First-principles data

When AuSe5Y6 (space group No. 12) is calculated with DFT-PBEsol, the D(E) averaged from about 0.4 eV below to about 0.4 eV above E_F is 0.405 states/eV per atom.
We ran DFT-r2SCAN on a neutral Se-on-Mo antisite defect in Cu3MoSe4 (space group No. 215) (32 atoms per supercell) and found that its D(E) averaged from about 0.4 eV below to about 0.4 eV above E_F is 0.627 states/eV per atom.
We ran DFT (LDA) on Al2Cu2NiPtTa2 (space group No. 115) and found that its D(E) averaged from about 0.4 eV below to about 0.4 eV above E_F is 0.485 states/eV per atom.
When a neutral S-on-Pt antisite defect (site 4 of 4) in Pt4SSe5Te2 (space group No. 1) (24 atoms per supercell) is calculated with rev-vdW-DF2, the D(E) averaged from about 0.4 eV below to about 0.4 eV above E_F is 0.288 states/eV per atom.
When the neutral C vacancy in CSi11 (space group No. 115) (48 atoms per supercell) is calculated with vdW-DF3-opt2, the D(E) averaged from about 0.4 eV below to about 0.4 eV above E_F is 0.091 states/eV per atom.
We ran r2SCAN+rVV10 on the neutral Fe vacancy (site 1 of 6) in Fe14MnZn (space group No. 65) (32 atoms per supercell) and found that its D(E) averaged from about 0.4 eV below to about 0.4 eV above E_F is 0.702 states/eV per atom, its spin polarization P close to the Fermi level is -55.34 %, its net spin magnetic moment per cell is 78.13 μ_B and its maximum atom-resolved spin moment is 3.370 μ_B.
When a vanadium substitutional on Ni in beta-nickel monoaluminide (on 1 of 16 sublattice sites) is calculated with DFT (LDA), the D(E) averaged from about 0.4 eV below to about 0.4 eV above E_F is 0.537 states/eV per atom.
We ran BLYP on Fe2Hf3In3 (space group No. 157) and found that its D(E) averaged from about 0.4 eV below to about 0.4 eV above E_F is 0.786 states/eV per atom.